Calculated properties

Task: estimate the GGA-PBE result for HfTi3NbN5 (space group R3m) (biaxial ε∥ = -0.5%, (0001) plane).
Answer: calculated band gap 0.00 eV

Q: What does r²SCAN give for Pb3ZrTi2O9 (space group P4mm)?
A: The calculated band gap is 2.20 eV.